Simulation summary

Task: estimate the r2SCAN result for Be2Zn3S5 [R3m] (on the lattice of Be2Zn3Se5).
Answer: mean nearest-neighbor separation 2.314 angstrom and mean distance between the sulfur site and the 4 closest atoms 2.373 angstrom

Task: estimate the r2SCAN result for beta1-Cu3Al [Fm-3m] (+1.5% biaxial strain in the (110) plane, other dimensions held).
Answer: mean nearest-neighbor separation 2.517 angstrom, shortest bond length from Al to its first coordination sphere 2.518 angstrom and largest Al–ligand distance in the first coordination shell 2.542 angstrom

Task: estimate the r2SCAN result for the zirconium ruthenium silicide ZrRuSi [No. 62] (+2.4% strain along [001], no Poisson relaxation).
Answer: mean nearest-neighbor separation 2.577 angstrom, shortest bond length from Ru to its first coordination sphere 2.443 angstrom and largest Ru–ligand distance in the first coordination shell 2.559 angstrom

Q: What does r2SCAN give for In4HgAs4Se [No. 160] (+2.25% shear, axes [0001] and [1-100])?
A: The mean nearest-neighbor separation is 2.622 angstrom, the shortest bond length from As to its first coordination sphere is 2.572 angstrom and the largest As–ligand distance in the first coordination shell is 2.657 angstrom.